Computed values

| crystal | space group | case | method | remark | E_form [eV] |
|---|---|---|---|---|---|
| orthorhombic Rh₅RuY₆ | Cmmm | neutral Ru on the Y site (RuY) (next to 6 Rh and 2 Ru), 36-atom cell, μi = μi(pure element) | SevenNet-l3i5 (machine-learned potential) | - | 2.65 |
| orthorhombic C₂N₂NbTi₃ | Cmmm | neutral Ti monovacancy (VTi) (next to 2 C and 4 N), 32-atom cell, μi = μi(pure element) | PET-OMAD-S (machine-learned potential) | - | 4.67 |
| hexagonal B₆HfSc₂ | P6/mmm | neutral B monovacancy (VB), 27-atom cell, μi = μi(pure element) | PET-MAD-S 1.6 (machine-learned potential) | - | 2.98 |
| Hg7Se3Te4 | Cm | neutral Hg vacancy (site 4 of 7), 42-atom cell, from the pure elements | HSE06 | doubtful: it includes the strain energy of another functional's geometry | 2.26 |
| tetragonal AgAl₆Sr | P4/mmm | neutral Ag monovacancy (VAg), 32-atom cell, μi = μi(pure element) | GGA-PBEsol | - | 1.23 |
| cubic BiHf₆Pt | Pm3̄ | neutral Bi monovacancy (VBi), 32-atom cell, μi = μi(pure element) | revTPSS | doubtful: it includes the strain energy of another functional's geometry | 3.94 |
| Cl₃Co | - | neutral Co monovacancy (VCo) in a sheet, in the chlorine-rich limit, using a cell of 32 atoms | SevenNet-0 (machine-learned potential) | - | 0.90 |
| Mg6ZnAl | C2/m | neutral Zn interstitial, 32-atom cell, from the pure elements | GGA-PBEsol | - | 0.81 |